DFT results

Within LDA + Kubo-Greenwood on PBEsol geometries, randomly placed interstitial N atoms in Cu (space group Fm-3m) (2.9 per 100 lattice sites, atoms at rest, averaged over directions) (remark: not checked against measurements) is found to have a residual electrical resistivity of 26.3 μΩ·cm and a concentration-normalised residual resistivity of the defects of 9.1 μΩ cm per % of sites.
Within rev-vdW-DF2, Ni-terminated δ-Ni2Si(100) with O substituted for one Ni atom 3.8 Å below the surface (axes b < a < c, O relaxes off the site) is found to have an O height above the topmost atoms of the clean surface of -2.57 angstrom, a displacement Δr of O from its nominal lattice site of 1.42 angstrom, a d_min(O–Si) of 1.75 angstrom, a d_min(O–Ni) of 2.14 angstrom, a net Bader charge of O of -1.48 e and a max. host atom displacement of 0.28 angstrom.
Within r2SCAN on HSE06 geometries, a manganese-on-hafnium substitution in monoclinic HfO2 (charge +1, spin 2, about C1 symmetry, nucleus: O with 1 Mn at 1.93 Å and 2 Hf at 2.14 to 2.24 Å, 1.93 Å from the atom with the most spin) (remark: the ground state is unsure) is found to have a quadrupolar coupling constant χ of oxygen-17 of -4.70 MHz and a net unpaired spin inside the atomic Voronoi polyhedron of 0.089 electrons.
adsorbed CH3C(CH3)OH on Ru(0001) was studied in RPBE//rev-vdW-DF2 (remark: the same calculation in rev-vdW-DF2 missed its lab check), where its formation energy relative to CH4(g), H2O(g) and H2(g) equals 3.37 eV.
1.56 at.% Ga-substituted Si (Fd-3m, impurity density 7.7×10²⁰ cm⁻³) (periodic array of neutral dopants, at the undoped r2SCAN lattice, no spin-orbit coupling) was studied in TASK on r2SCAN geometries (remark: not checked against measurements), where its free-hole density normalized to the dopant density (p/N_dop) equals 1.
Within HSE06 on r2SCAN geometries, an O atom (bonded to 2 In and 1 Ga; 3.04 Å from the defect) at an O vacancy holding one H (charge -1; as H on metal; the missing O was bonded to 2 In and 1 Ga; nearest metals In at 1.6 Å, In at 2.0 Å, In at 2.9 Å, In at 3.5 Å and Ga at 3.5 Å) in low-density a-InGaZnO4 (ρ = 5.24 g/cm³) (remark: such values missed their lab check; a learned potential made the glass; metals trap two of the electrons, and in HSE06 such forms are almost never as stable as charge +1) is found to have a C_Q(¹⁷O) of 3.78 MHz.
The reaction Sn* + HfCl4(g) → [1 Hf in Sn's place]* + SnCl4(g) at a top Sn atom (originally bonded to 5 O) on bare rutile SnO2(110) (1.29 nm² cell) was studied in ωB97M-V//r2SCAN+rVV10 (remark: not checked against measurements; sensitive to the slab's thickness), where its reaction energy of the conversion equals -1.24 eV.
CH3OH* → CH2OH* + H* on W(110) was studied in RPBE//rev-vdW-DF2 (remark: not checked against measurements), where its ΔrE for separately adsorbed species equals -0.35 eV.
The reaction SiH2CH3* → SiH* + CH4(g) (elimination from an adsorbed fragment; the group's CH3 leaves with one of its own H atoms) at the two atoms of one dimer (Ge-SiH2CH3 and Ge-H) on otherwise H-terminated Si(001)-(2×1) (2.36 nm² cell) was studied in r2SCAN+rVV10, where its d(C–H) at the TS (bond formed) equals 1.52 angstrom, its TS bond length of the Si–C bond that is cleaved equals 2.26 angstrom, its TS bond length of the Si–H bond that is cleaved equals 1.52 angstrom and its lower bound on ν_imag at the transition state equals 1177 cm-1.
The initial uptake of RuO4 after the inhibitor 1,2,4-triazole (100 Pa; a full layer wherever it stays) on pristine Cu(111) against a methylated amorphous SiO2 model of SiOCH bearing 2.8 Si-CH3 and 1.4 OH groups per nm² (precursor at 10 Pa) was studied in transition-state theory on rev-vdW-DF2//r2SCAN+rVV10 (no better than guessing on published processes) (remark: this method missed its lab check on sticking probabilities; first steps on ideal surfaces, not a film's selectivity; one patch of a glass that a learned potential made; the slab may have a lower form; this approach missed its lab check on selectivity; uptake on Cu(111) is rough; uptake on SiOCH may be too low), where its log10(R_Cu(111)/R_SiOCH) for uptake at 150 °C equals 8.2 and its log10(R_Cu(111)/R_SiOCH) for uptake at 250 °C equals 6.3.
Cl on C's site next to a vacancy of C in 4H-SiC (space group P63mc) (on the quasi-cubic site of C and the quasi-cubic site of C, net spin 0 μB at charge +3 and 1 μB at charge +2, in a metastable form at charge +3) was studied in r2SCAN + one-dimensional multiphonon theory with HSE06 coupling (remark: the repulsion is overstated; such values missed their lab check badly, and real capture can be far faster), where its direct multiphonon hole capture cross-section at 300 K, charge state +2 equals 1.1e-19 cm².
An O atom (bonded to 2 In and 1 Zn; 2.98 Å from the defect) at an O vacancy holding one H (charge +1; as H on metal; the missing O was bonded to 2 In and 1 Zn; nearest metals In at 2.0 Å, Zn at 2.1 Å, In at 2.2 Å, In at 3.1 Å and Zn at 3.7 Å) in amorphous In-Zn oxide (In:Zn = 1:1) was studied in LAK on r2SCAN geometries (remark: such values missed their lab check; a learned potential made the glass; the sign means little, as η is near 1), where its C_Q(¹⁷O) equals -4.34 MHz.
The reaction SiH2Cl2(g) → SiHCl2* + H* (dissociative adsorption) at the two atoms of one dimer (bare Si and bare Si) on bare Si(001)-2×1 surface (2.36 nm² cell) was studied in transition-state theory on r2SCAN+rVV10 (remark: this method missed its lab check on barriers), where its log₁₀ of the rate of crossing the barrier from the gas, per free site, in s⁻¹, at p = 1 Torr and T = 400 °C equals 2.6, its log₁₀ of the rate of crossing the barrier from the gas, per free site, in s⁻¹, at p = 1 Torr and T = 600 °C equals 2.4, its log₁₀ of the rate of crossing the barrier from the gas, per free site, in s⁻¹, at p = 1 Torr and T = 800 °C equals 2.2, its log₁₀ of the rate of crossing the barrier from the gas, per free site, in s⁻¹, at p = 1 Torr and T = 1000 °C equals 2.2, its log10 k_ads→TS (k in s⁻¹) at 400 °C equals 11.0 and its log10 k_ads→TS (k in s⁻¹) at 600 °C equals 11.2.
The reaction Hf-O + H2 → Hf-H + H-O of one molecule with one Hf-O bond in HfSiO4 (amorphous) (lowest found in a search over such bonds) was studied in PBE0-D3(BJ) on r2SCAN+rVV10 geometries (remark: the same calculation in r2SCAN+rVV10 missed its lab check on reaction energies; a learned potential made the glass; the search is unsure in glasses with a metal; the attacked bond doesn't fully break), where its ΔrE relative to the infinitely separated molecule and glass, negative if exoergic equals 0.08 eV.
Within r²SCAN, substitutional lanthanum in Mo (space group Im-3m, no. 229) is found to have a relaxation volume in a 216-site supercell of 9.2 Å^3, a separation between the defect atom and its nearest Mo neighbour of 2.79 angstrom and a Bader charge on the La point-defect atom of 0.42 e.
MoO2(NH2)Cl2* → MoO2(HCl)(NH)Cl* on the Mo/N-terminated β-Mo2N(001) surface was studied in harmonic transition-state theory on r2SCAN+rVV10//rev-vdW-DF2 (remark: the same calculation in rev-vdW-DF2 missed its lab check on barriers), where its log10 of the forward rate coefficient in s⁻¹ at 200 °C equals -1.7, its log10 of the forward rate coefficient in s⁻¹ at 300 °C equals 0.9, its log10 of the forward rate coefficient in s⁻¹ at 400 °C equals 2.8 and its log10 of the reverse rate constant in s⁻¹ at 300 °C equals 11.4.
the gas-phase dissociative ionization e⁻ + MgMe2 → MgMe⁺ + CH3 + 2 e⁻ was studied in ωB97M-V//ωB97X-D3(BJ) (remark: not checked against measurements), where its 0 K thermochemical threshold energy equals 9.34 eV.
Within r2SCAN on r2SCAN+rVV10 geometries, a C atom (bonded to 3 H and Si; C-Si 1.87 Å; one of 3 alike) of intact adsorbed SiMe4 on adsorbate-free Rh(111) (coverage 1.01 per nm²) is found to have a Bader effective charge of carbon in the ground state of -0.74 e and a range of initial-state C 1s core-level shifts among like atoms (max − min) of 0.10 eV.
the gas-phase ligand exchange IrH(CO)4 + Al(CH3)3 → Ir(CH3)(CO)4 + AlH(CH3)2 was studied in PW6B95-D3(BJ)//ωB97X-D3(BJ) (remark: not checked against measurements), where its ΔHr(T = 298 K) equals 74.1 kJ mol⁻¹.
Tetrakis(ethylmethylamido)hafnium adsorbed on a full inhibitor layer of bis(dimethylamino)dimethylsilane (bound by SiMe2(NMe2)2 + H* → SiC4H12N* + C2H7N; 2.1 per nm²) on amorphous SiO2 with 4.1×10¹⁴ OH/cm² (1.45 nm² cell, gas at 10 Pa) was studied in transition-state theory on ωB97M-V//r2SCAN+rVV10 (remark: not checked against measurements; one patch of a glass that a learned potential made; the slab has a lower form; with estimated vibrations), where its lg θeq for molecular adsorption at 250 °C, with no reactions considered equals -8.9.
C2H6 on the TiN(111) surface passivated by 1 ML of oxygen in the next nitrogen lattice sites, a third of it O-H groups and the rest bare O (coverage 1.08 per nm², intact) was studied in r2SCAN+rVV10 (remark: an idealized termination), where its surface distortion energy equals 0.00 eV, its deformation energy of the adsorbate equals 0.01 eV, its ΔE_int of the deformed adsorbate and slab equals -0.30 eV and its nonlocal correlation contribution to the adsorption energy (dispersion) equals -0.18 eV.
Within DD-PBE0 on r2SCAN geometries, an excess Pb atom in non-crystalline SiO2 (charge 0, mean over cells' lowest sites) (remark: not checked against measurements; a learned potential made the glass) is found to have an E_sol (ref. free Pb atom) of 0.00 eV.
zincblende Al0.75Sc0.25N with 16.7% In cation substitution (stress-free, one quasi-random Al28Sc12In8N48 cell) was studied in r²SCAN (remark: not checked against measurements), where its unit-cell dimension a equals 4.596 angstrom.
the reaction SiClF3* → SiF3* + Cl* on Si-terminated Mo3Si(110) was studied in rev-vdW-DF2, where its Si-Cl bond length in the transition state (breaking bond) equals 2.14 angstrom, its abs(ν_imag) at the TS, rigid slab equals 76 cm-1, its Bader charge on the adsorbate in the transition state (net) equals -0.31 e and its ZPVE correction to the forward barrier height equals -0.03 eV.
CH2N* → CH2* + N* on Co(0001) was studied in harmonic transition-state theory on r2SCAN+rVV10//rev-vdW-DF2 (remark: the same calculation in rev-vdW-DF2 missed its lab check on barriers), where its log10 of the forward rate coefficient in s⁻¹ at 200 °C equals -2.5, its log10 of the forward rate coefficient in s⁻¹ at 300 °C equals 0.2, its log10 of the forward rate coefficient in s⁻¹ at 400 °C equals 2.1 and its log10 of the reverse reaction rate per site in s⁻¹ at unit coverages and 300 °C equals 5.0.
An O vacancy with added F (charge +1; 2.3 Å into the amorphous InGaZnO4 from the interface; nearest its centre are F at 0.0 Å, Ga at 1.9 Å and Zn at 2.1 Å) in a stack of bilayer of a-Al2O3 on top of a-InGaZnO4 was studied in PBEsol on HSE06 geometries (remark: atoms' shifts narrowly missed their lab check; one small model of the interface), where its Zn 2p ΔBE due to the defect (initial state, single atom, r = 3.3 Å from the defect centre) equals 0.26 eV and its defect-induced ΔEB(O 1s) (initial state, averaged over 2 atoms 3.4 Å from the defect center) equals 0.26 eV.
a near-interface O vacancy in Al2O3/4H-SiC(0001) (2.9 Å into the amorphous Al2O3 from interface 1, the Si face, (0001), of 4H-SiC against Al2O3, at a site bonded to 3 Al) was studied in HSE06 (remark: one site in one model; a metastable level; this method missed its lab check; includes rebonding), where its vertical (+1 → 0) level relative to the valence band maximum of 4H-SiC equals 2.32 eV, its reorganization energy in the final charge state, q = +1 → 0 equals 1.41 eV, its vertical (0 → +1) level relative to the valence band maximum of 4H-SiC equals -0.24 eV, its reorganization energy in the final charge state, q = 0 → +1 equals 1.14 eV and its mass-weighted structural difference between the equilibrium geometries in charge states +1 and 0 equals 4.3 amu^½ Å.
Within r²SCAN, an O atom (bonded to 3 Ga; 3.68 Å from the defect) at interstitial H (charge -1; as a hydroxyl; nearest metals Ga at 2.5 Å, Ga at 2.5 Å, Ga at 2.7 Å, Ga at 3.0 Å and Ga at 3.1 Å) in a-InGaO (In:Ga = 1:5) (remark: such values missed their lab check; a learned potential made the glass; metals trap two of the electrons, and in HSE06 such forms are almost never as stable as charge +1; includes a lasting rearrangement of the glass) is found to have a C_Q(¹⁷O) of 4.28 MHz and an asymmetry parameter η of the electric field gradient tensor of 0.31.
a free-standing (-101) slab of monoclinic (P21/c) ZrO2 with 8 cation layers (at +3% biaxial strain, bare) was studied in one-shot HSE06 on r2SCAN+rVV10 orbitals and geometries (remark: not checked against measurements), where its surface energy (mean of both faces, relative to the equally strained crystal) equals 1.20 J/m², its energy relative to the unstrained bulk monoclinic (P21/c) phase equals 437.4 meV per cation and its energy of the equally strained parent crystal relative to the unstrained bulk monoclinic (P21/c) phase equals 85.9 meV per cation.
the gas-phase dissociative ionization e⁻ + BCl3(NHMe2) → BCl2(NHMe2)⁺ + Cl + 2 e⁻ was studied in ωB97M-V//ωB97X-D3(BJ) (remark: not checked against measurements), where its 0 K thermochemical threshold energy equals 10.18 eV.
Within r2SCAN-D4/SMD//B3LYP-D4 with no outer waters, the aqueous conversion of [Al(H3SiO4)2(H2O)4]⁺ (octahedral, singlet, ligand bound by 2 O, protonated at O ×6) to [Al(H3SiO4)2(H2O)3]⁺ (trigonal bipyramidal, singlet, ligand bound by 2 O, protonated at O ×6) (balanced by liquid water; ligand, in any protonation state: silicate) (remark: not checked against measurements) is found to have a standard Gibbs free energy change at 25 °C of 9.2 kJ mol⁻¹.
SiBrCl3 on the Si/Ti-terminated C54 TiSi2(131) surface (a < b < c setting) was studied in rev-vdW-DF2, where its shortest Cl–Ti bond length between adsorbate and surface equals 2.63 angstrom, its shortest Br–Ti bond length between adsorbate and surface equals 2.77 angstrom, its longest intra-adsorbate Cl-Si bond length equals 2.12 angstrom and its r(Si–Br) within the adsorbate equals 2.30 angstrom.